r2SCAN meta-GGA run on Ba2Au2Ge [Immm], (121) surface finished: specific surface energy = 0.46 J m-2
the study of adsorption in HSE06 (starting from r2SCAN's structures) run on (110)-oriented CsCl-type IrAl surface finished: DFT-HSE06 adsorption energy of atomic hydrogen = -0.79 eV, adsorption energy E_ads of CO calculated with the HSE06 hybrid functional = -2.16 eV, HSE06 adsorption energy of H relative to that of CO = 1.37 eV
r2SCAN meta-GGA run on MgNi2O3(O2) [No. 63], (041) face finished: WF = 4.86 eV
HSE06 hybrid DFT run on Ba4Sn3O10 [No. 139] finished: formation energy per atom = -2.32 eV atom⁻¹